## NaTl2HoI6 (space group R3, no. 146)
r²SCAN+rVV10 results
valence-band hole effective mass within the ab plane: 1.5 m₀
hole eff. mass (c direction): 2.6 m₀

## WMnRh6 (space group P4/mmm, no. 123)
r2SCAN results
L*: 87
a* (CIELAB colour): 0.00
b*: 1
C*ab: 1

## MnPt2Zn (space group I4/mmm, no. 139)
r2SCAN results
orbital-resolved DOS at EF for Mn 3d (eV⁻¹ per Mn atom): 0.14
orbital-resolved DOS at EF for Pt 5d (eV⁻¹ per Pt atom): 0.12
orbital-resolved DOS at EF for Zn 3d (eV⁻¹ per Zn atom): 0.007

## LiW6CCl18 (space group P1)
r²SCAN+U results
average Bader volume per Li atom: 4.2 Å³
average Bader volume per W atom: 13.0 Å³
average Bader volume per C atom: 11.3 Å³
average Bader volume per Cl atom: 28.2 Å³